* Y2Ni2O7 [Fd-3m], element: Ni: PBEsol+U+V average U value from linear response theory 10.24 eV, mean extended Hubbard parameter V for metal–ligand pairs (linear response) 1.56 eV, d-orbital contribution to the valence band maximum from PBEsol+U+V 2 %